According to HSE06 ΔSCF on r2SCAN+rVV10 geometries, a Cl atom (in AlCl2; bonded to Al) of reacted AlCl3 (split into AlCl2 (on Hf and O) and Cl (on Hf)) on clean monoclinic HfO2(001) surface (surface coverage 0.95 nm⁻²) (remark: its lab check passed, but had no case like this; the surface is metastable, as it has a lower form; other products may be lower) has a Cl 2p3/2 core-level binding energy (CLBE, from the surface's pre-adsorption vacuum level, aligned to one measured peak) of 203.98 eV.
According to DFT (PBEsol), the band of the antisymmetric C-H stretch of CH2 bonded to two C (mixed with the antisymmetric C-H stretch of CH2 bonded to C and Si; antisymmetric C-H stretch of CH3 bonded to C; one mode per cell) at the reacting site after the step O-H* + O-Si(nPr)Cl2* → (O)2Si(nPr)Cl* + HCl (earlier: Si(nPr)Cl3 binds at O-H and loses Cl as HCl) on a-SiO2 surface at a coverage of 4.1 OH/nm² (simulation cell of 1.5 nm²) (remark: not checked against measurements; one small patch, and a learned potential made the glass; the product may have lower forms) has an out-of-plane IR intensity per cell of 0.1 km/mol.
At the r2SCAN-D4//ωB97X-D3(BJ) level, the gas-phase ligand-exchange reaction PtF6 + BCl3 → PtClF5 + BCl2F (remark: not checked against measurements; strong spin-orbit coupling is left out) shows a ΔHTS (T = 298 K, triplet, step 2/2, rel. to separated reactants) of 2.2 kJ mol⁻¹.
At the rev-vdW-DF2 level, the surface reaction CH3CH2I_ads → CH2CH2I_ads + H_ads on Ru(0001) with 2.9 × 10¹⁴ cm⁻² of preadsorbed CH2CHCH2 (A = 1.02 nm²) (remark: not checked against measurements; an adsorbed state may be short-lived) shows a surface reaction energy ΔE, each adsorbate in its own cell of 0.33 eV.
According to HSE06 ΔSCF on r2SCAN+rVV10 geometries, a surface N atom (bonded to 3 Al, and to Si of the adsorbate; 0.2 Å above the adsorbate-free surface's top heavy atom) beside intact adsorbed SiH3(NMe2) on clean AlN(10-10) (surface coverage 1.08 nm⁻²) (remark: its lab check passed, but had no case like this; at best metastable, as a reacted form is lower) has a N 1s core-level binding energy (CLBE, from the surface's pre-adsorption vacuum level, aligned to one measured peak) of 402.23 eV and an EB(N 1s) − EB(substrate N 1s) of 1.11 eV.
At the DFT (PBEsol) level, tin-doped tetragonal-phase ZrO2 (P42/nmc), doping level 6.25% of cation sites (in-plane cell vectors of the polar phase's (001) plane scaled by -2% biaxial strain, own orientation of lowest energy, one special quasi-random Zr30Sn2O64 cell) (remark: not checked against measurements) shows an ε∞ (mean) of 5.55.
According to HSE06 hybrid DFT, the Y_Al–O_i pair in corundum (Al2O3) (Q = +2, S = 1, ~C1) has an integrated spin density summed over all Al sites of -0.01 electrons, an integrated spin density summed over all O sites of 2.01 electrons and an integrated spin density summed over all Y sites of 0.00 electrons.
At the r2SCAN on HSE06 geometries level, Re_Si in 4H-CSi (No. 186) (4H phase, S = 1/2 center at the Si h site, net charge 0 e, local symmetry close to Cs) (remark: a mean over unlike nuclei or directions) shows an integrated spin density summed over all C sites of 0.14 electrons, an integrated spin density summed over all Re sites of 0.71 electrons and an integrated spin density summed over all Si sites of 0.14 electrons.
At the HISS level, the N_Si–O_i pair in c-Si (spin-polarized, total moment 0 μB at charge state +1 and 1 μB at charge state 0) (remark: such values missed their lab check) shows a lattice relaxation energy in charge state +1, starting from the relaxed structure of charge state 0 of 0.26 eV and a lattice relaxation energy in charge state 0, starting from the relaxed structure of charge state +1 of 0.83 eV.
According to optB88-vdW//rev-vdW-DF2, the reaction TaI5* → TaI4* + I* on Si-terminated TaSi2(10-12) precovered with 6.5 CH3 per nm² (A = 1.53 nm²) (remark: the same calculation in rev-vdW-DF2 missed its lab check on clean surfaces' barriers; the surface itself rearranges; an adsorbed state may be short-lived) has an activation barrier relative to the adsorbed reactant of 0.29 eV.
According to HSE06 hybrid DFT, Sc on Ga's site next to interstitial N in wurtzite GaN (P63mc) (charge +2, spin 1/2, about Cs symmetry, nucleus: N with 3 Ga at 1.92 to 1.96 Å and 1 Sc at 2.03 Å, 2.8 Å from the atom with the most spin, mean of 2 alike) has an isotropic hyperfine parameter A_iso of ¹⁴N of 2.56 MHz, a dipolar hyperfine coupling T of ¹⁴N (A∥ = A_iso + 2T) of 1.04 MHz, a quadrupolar coupling constant CQ for nitrogen-14 of -2.13 MHz, a η of 0.18, a Voronoi spin population of the atom of 0.017 electrons and an atomic s spin population ρs (PAW sphere) of 0.001 electrons.
At the RPBE + harmonic transition-state theory on rescaled r2SCAN geometries and vibrations level, S migration by the interstitial mechanism in RhSi (Pnma) (on the way S takes a site of Si and pushes that atom out, in the fastest direction, along [010], under 1 bar of S2, as if the solution stayed dilute and no compound formed) (remark: not checked against measurements) shows a log10 permeability in atoms/(m·s) at 100 °C of -41.2, a log10 permeability in atoms/(m·s) at 400 °C of -15.1 and a log10 permeability in atoms/(m·s) at 800 °C of -2.9.
According to rev-vdW-DF2, an isolated V adatom on clean β-Mo2N(001) (remark: the same calculation in r2SCAN+rVV10 missed its lab check on metal adatoms) has an energy of adsorption from the free atom (negative for stable adsorption) of -4.207 eV.
At the DD-r2SCAN level, S on As's site next to a vacancy of As in zinc-blende GaAs (F-43m) (net spin 0 μB at charge +2 and 1 μB at charge +1) (remark: one charge is never the lowest (negative U); the pair isn't bound at some charges; such values missed their lab check) shows a classical (Franck-Condon) emission energy for radiative electron capture at charge +2 of 0.30 eV and a vertical hole photoionization energy of the defect in charge state +2 of 1.05 eV.
At the r2SCAN+rVV10 level, GeH4 adsorbate on the (110) face of fluorinated rutile TiO2, 5.2 terminal F/nm² and 5.2 bridging F/nm² (molecular adsorbate, areal density 0.87 nm⁻²) (remark: not checked against measurements; depends on the slab's thickness; the surface is metastable, as it has a lower form; at best metastable, as a reacted form is lower in r2SCAN+rVV10) shows an adsorption energy (negative if bound) of -0.18 eV.
According to optB88-vdW on rev-vdW-DF2 geometries, an ordered monolayer of the phosphonic acid C12H27O3P (R-PO(OH)2 → RPO3* + H2, R = dodecyl) on bare Ir(111) surface (packing density 4.49 molecules/nm², 2 per supercell) (remark: not checked against measurements; noisy by about 0.05 eV) has a substrate workfunction (WF) before SAM deposition of 5.77 eV.